Formula & Space group & Theory & Magnetization M [μB/atom] \\
\hline
tetragonal Mn$_{3}$N & P$\bar{4}$m2 & r²SCAN & 0.00 \\